Computed values

Crystal, System, Theory, Remark, Attractive interaction energy with a neighbouring W vacancy (negative if repulsive) [eV]
Pt at an W site in a-WN, arithmetic mean over sites, r²SCAN, not checked against measurements; a learned potential made the glass; some hops differ from the host atom's; some hops don't start from their lowest state; only 2 sites gave a value; sites were chosen for an easy hop of the host's atom, -0.72